Within HSE06 on r²SCAN geometries, an In atom (bonded to 6 O; 2.88 Å from the defect) at interstitial H (charge -1; as a hydroxyl; nearest metals In at 2.4 Å, In at 2.5 Å, In at 2.6 Å, Ga at 2.9 Å and In at 2.9 Å) in amorphous In-Ga oxide (In:Ga = 3:1) (remark: such values missed their lab check, which had only other elements; a learned potential made the glass; it may ionize in a larger cell; metals trap two of the electrons, and in HSE06 such forms are almost never as stable as charge +1) is found to have a ¹¹⁵In NQCC (C_Q) of 127 MHz.

Within r²SCAN+rVV10, polar Pca2₁ orthorhombic ZrO<sub>2</sub> ((001) film at -3% biaxial strain, single domain, axis 1 the long one and 3 along the polarization as counted from fluorite) (remark: not checked against measurements) is found to have a stiffness matrix element C44 of 93 GPa, a stiffness matrix element C55 of 108 GPa and a stiffness matrix element C66 of 157 GPa.

Within HSE06 ΔSCF on r²SCAN geometries, an In atom (neighbours O at 2.12, 2.14, 2.19, 2.20, 2.23 and 2.25 Å; nearest metal Zn at 3.17 Å) in a-InGaZnO (In:Ga:Zn = 4:2:3) (defect-free, quenched sample 1) (remark: not checked against measurements; a learned potential made the glass) is found to have an In 3d binding energy relative to the average for indium in the defect-free film of -0.50 eV.

F<sub>i</sub> in cubic gallium monophosphide (charge -1) was studied in DFT (PBEsol), where its F–Ga distance to the 4 nearest Ga neighbors equals 2.26 Å, its F–Ga stretching force constant for the 4 nearest Ga neighbors equals -0.2 eV/Å², its F–P distance to the 6 nearest P neighbors equals 2.81 Å and its F–P stretching force constant for the 6 nearest P neighbors equals 2.0 eV/Å².